When the (001) surface of CsRbAg2PdTe3 (P21/m) is calculated with RPBE, the RPBE molecular adsorption energy of O$_2$ is -0.32 eV.
When tetragonal KCu$_2$O$_2$ (0 0 1) (I4$_1$/amd) is calculated with RPBE, the RPBE molecular adsorption energy of O$_2$ is -0.14 eV.
We ran RPBE on hexagonal K$_2$MgAu$_9$ (10$\bar{1}$0) (P$\bar{6}$m2) and found that its RPBE molecular adsorption energy of O$_2$ is -1.34 eV.
When cubic tricopper arsenide (1 0 0) is calculated with RPBE, the RPBE molecular adsorption energy of O$_2$ is -0.78 eV.